{"formula": "Ge–O bond cleavage in Ge(OH)3-OGeH3 (a cluster model of GeO2) by H2O2 in aqueous solution with the reagent's O–O bond left intact", "case": "3 further explicit waters, etchant at 1 mol/L, associative path", "xc": "r2SCAN-D4/SMD//B3LYP-D4", "remark": "this method missed its lab check; the change with temperature is unreliable", "log10 of the pseudo-first-order Eyring rate constant per bond in s⁻¹ at 80 °C and 1 mol/L etchant": 5.1}
{"formula": "amorphous InGaZnO4 of low density (5.24 g/cm³)", "case": "Ga atom (bonded to 4 O; 3.91 Å from the defect) at an O vacancy holding two H (charge 0; as two H on metals; the missing O was bonded to 2 In and 1 Ga; nearest metals Ga at 1.8 Å, In at 2.3 Å, In at 2.4 Å, Ga at 3.2 Å and Ga at 3.4 Å)", "xc": "r2SCAN meta-GGA", "remark": "such values missed their lab check; a learned potential made the glass", "gallium-71 quadrupolar coupling C_Q [MHz]": 14.6, "EFG asymmetry parameter η": 0.69}
{"formula": "Fe-doped tetragonal (P42/nmc) Hf0.5Zr0.5O2 with Fe on 6.25% of cation sites and compensating vacancies on 1.56% of O sites", "case": "stress-free, one quasi-random Hf15Zr15Fe2O63 cell", "xc": "DFT-LDA", "remark": "the same calculation in r2SCAN+rVV10 missed its lab check", "E − E_Pca2_1 [meV per formula unit]": 14.0}
{"formula": "amorphous HfO2 with 6.7 OH/nm²", "case": "dichlorobis(cyclopentadienyl)hafnium adsorbed on a full inhibitor layer of butanethiol (bound by BuSH + OH* → C4H9S* + H2O; 3.3 per nm²), 1.19 nm² cell", "xc": "rev-vdW-DF2//r2SCAN+rVV10", "remark": "not checked against measurements; one patch of a glass that a learned potential made", "ΔE_ads for the molecularly adsorbed state (negative = stable) [eV]": -0.74}
{"formula": "a-Ga-Zn-O (cation ratio Ga:Zn = 5:1)", "case": "Ga atom (bonded to 4 O; 3.09 Å from the defect) at an O vacancy (charge +2; the missing O was bonded to 2 Ga and 1 Zn; nearest metals Ga at 2.0 Å, Zn at 2.4 Å, Ga at 2.9 Å, Ga at 3.0 Å and Ga at 3.1 Å)", "xc": "r2SCAN meta-GGA", "remark": "not checked against measurements; a learned potential made the glass; includes a lasting rearrangement of the glass; without the cell's charged background, about 0.2 eV higher per unit of positive charge; with the core hole its sign may differ", "initial-state Ga 1s core-level shift (CLS) from the mean Ga binding energy in the defect-free film [eV]": 0.71, "initial-state contribution to the Ga 1s binding energy shift, referenced to the same atom with no defect present [eV]": 0.51}
{"formula": "α-cristobalite SiO2(101) with 4.9 single silanols per nm²", "case": "C atom (in C5H14InO; bonded to H, O and 2 C) of reacted InMe2(OiPr) (turned into C5H14InO (with H from the slab, on O)), coverage 0.61 per nm²", "xc": "HSE06 ΔSCF on r2SCAN+rVV10 geometries", "remark": "its lab check passed, but had no case like this; other products may be lower", "C 1s BE (vs. E_vac of the adsorbate-free surface, one-point calibration to experiment) [eV]": 292.81}
{"formula": "formation of 2 N* from surface-bound N2 on the (111) facet of Rh with NH already adsorbed at an areal density of 4.0 nm⁻²", "case": "1.01 nm² cell", "xc": "rev-vdW-DF2", "remark": "this method missed its lab check on clean surfaces' barriers", "reaction barrier measured from the adsorbed reactant [eV]": 2.41, "reverse activation barrier from the separately adsorbed products [eV]": 2.60, "transition-state energy referenced to the vapor-phase reactant [eV]": 1.85, "change in transition-state energy from the clean surface, with both energies relative to the gas [eV]": 0.30}
{"formula": "CrB-type scandium monosilicide", "case": "averaged over orientations, single crystal with fully diffuse surfaces", "xc": "r2SCAN + a Boltzmann size-effect model", "remark": "not checked against measurements; its bulk resistivity comes from a calculation that missed its lab check", "ρ_film (5 nm, 295 K) [μΩ cm]": 58.0, "ρ_film (10 nm, 295 K) [μΩ cm]": 43.6, "ρ_film (20 nm, 295 K) [μΩ cm]": 36.0, "ρ_film (50 nm, 295 K) [μΩ cm]": 31.6}
{"formula": "amorphous TiO2 with 4.1 OH/nm²", "case": "reaction O-H* + Hf(NMe2)4 → O-Hf(NMe2)3* + HNMe2 (Hf(NMe2)4 = tetrakis(dimethylamido)hafnium), 1.46 nm² cell, gas at 10 Pa", "xc": "transition-state theory on rev-vdW-DF2//r2SCAN+rVV10", "remark": "this method missed its lab check on sticking probabilities; one patch of a glass that a learned potential made", "Arrhenius activation energy Ea with the adsorbed state as initial state, T = 250 °C [eV]": 0.18, "log10(k/s⁻¹) from the adsorbed state at 250 °C": 13.0, "log10 of the backward rate constant (s⁻¹) at 250 °C": 3.5, "log10 of the reactive sticking coefficient at 250 °C": 0.0}
{"formula": "wurtzite beryllia", "case": "F_{i} center, charge -1, no free-carrier scattering, 1e20 defects/cm³, averaged over directions", "xc": "r2SCAN + T-matrix and Boltzmann transport", "remark": "this method missed its lab check on dopants that give free carriers; the defect's scattering is probably a little low", "drop in κ_lat at T = 300 K [%]": 60, "increase in thermal resistivity at 300 K [m K/kW]": 4.3}
{"formula": "gas-phase dissociative ionization e⁻ + Zn(OMe) → Zn⁺ + OCH3 + 2 e⁻", "xc": "ωB97M-V//ωB97X-D3(BJ)", "remark": "not checked against measurements", "0 K thermochemical limit for the reaction [eV]": 10.50}
{"formula": "germanium (Ge)", "case": "F_{i}-P_{Ge} complex, at the measured lattice, charge 0, C3v symmetry, local vibrational mode: the highest of 2, 2-fold degenerate", "xc": "RPBE", "remark": "the cell may be too small", "harmonic frequency calculated in the 64-atom host supercell with one k-point [cm⁻¹]": 341}
{"formula": "gaseous WCp(CO)", "case": "name: carbonyl(cyclopentadienyl)tungsten", "xc": "ωB97M-V//ωB97X-D3(BJ)", "remark": "a ground state's spin is unsure", "ΔE_relax (cation, neutral geometry → cation geometry) [eV]": -0.61}
{"formula": "single Br atom adsorbed on a suspended 2H-WS2 monolayer", "xc": "r2SCAN+rVV10", "remark": "such values missed their lab check", "trap level Et − Ev (+/0) [eV]": -0.08, "donor ionization energy (+/0) [eV]": 2.05, "absolute (+1/0) transition level (vacuum level = 0) [eV]": -6.03, "acceptor ionization energy (0/−) [eV]": 1.22, "trap depth Ec − Et (0/−) [eV]": 0.75, "absolute (0/-1) transition level (vacuum level = 0) [eV]": -4.73}
{"formula": "gas-phase reaction Zr(MeCp)2Me(OMe) + H2O → Zr(MeCp)2Me(OH) + MeOH", "xc": "ωB97M(2)//PBE0-D3(BJ)", "remark": "not checked against measurements; the saddle lies below the separated products; the barrier from the reactants' complex may be much higher", "ΔH^‡ at 298 K for one step, referenced to isolated reactants [kJ/mol]": 12.1}
{"formula": "indium(III) phosphide (InP)", "case": "Cu_{In} center, in its lowest form at each charge", "xc": "r2SCAN meta-GGA", "minimum eigenvalue of the elastic dipole tensor P(q = -1), electron chemical potential at the VBM (positive for a defect that expands the host) [eV]": -10.5, "middle principal elastic dipole moment at charge -1, Fermi level at VBM (sign convention: positive expands the crystal) [eV]": -6.6, "elastic dipole tensor, max. principal value (q = -1, EF at VBM, > 0 for expansion) [eV]": -6.6}
{"formula": "beta-Ga2O3", "sg": "C2/m", "case": "Mn on Ga's site, on the 4i site with 6 O neighbours at a mean 2.00 Å", "xc": "r2SCAN meta-GGA", "Q_Bader(Mn), q = +1 [e]": 2.03, "Q_Bader(Mn), q = 0 [e]": 1.86, "Q_Bader(Mn), q = -1 [e]": 1.53}
{"formula": "2H-molybdenum diselenide", "case": "Br_{Se} center", "xc": "r2SCAN+rVV10", "minimum Br–Mo interatomic distance in charge state 0 [angstrom]": 2.61, "displacement of Br from the lattice site in charge state 0 [angstrom]": 0.13, "minimum Br–Mo interatomic distance in charge state -1 [angstrom]": 2.67, "displacement of Br from the lattice site in charge state -1 [angstrom]": 0.15}
{"formula": "an isolated pair of neutral F and Y atoms", "case": "lowest electronic state found, relative to the separate atoms", "xc": "scalar-relativistic ωB97M-V", "remark": "not checked against measurements", "interaction energy at a separation of 1.6 Å [eV]": -4.820}
{"formula": "reaction Co(iPr-amd)2* + O* → Co(CH3CH(CH2)NC(CH3)NCH(CH3)CH3)(iPr-amd)* + OH* on Co(0001)", "case": "iPr-amd: N,N'-diisopropylacetamidinate", "xc": "rev-vdW-DF2", "remark": "this method puts whole depositions too far uphill", "energy change of the surface reaction, each species adsorbed on its own [eV]": -0.25}
{"formula": "gas-phase dissociation InMe(CF3)⁻ → In(CF3) + CH3⁻", "xc": "ωB97M-V//ωB97X-D3(BJ)", "remark": "not checked against measurements", "dissociation energy at 0 K [eV]": 3.01}
{"formula": "gaseous ZrCl(NMe2)⁺", "case": "doublet, cation of: chloro(dimethylamido)zirconium", "xc": "ωB97X-D3(BJ)", "zero-point vibrational energy (ZPVE) [eV]": 2.274}
{"formula": "vapor-phase elimination of atomic I from CH2BrI to give CH2Br", "xc": "PBE0-D3(BJ)//ωB97X-D3(BJ)", "remark": "not checked against measurements", "bond dissociation energy D_0 [eV]": 2.11}
{"formula": "Li_i in amorphous MgAl2O4", "case": "charge +1, Fermi level at mid-gap, mean over cells' lowest sites", "xc": "r2SCAN+rVV10 on r2SCAN geometries", "remark": "not checked against measurements; a learned potential made the glass", "formation energy with μ_Li = E(bulk Li) [eV]": -2.07, "solution energy relative to a free Li atom [eV]": -3.69}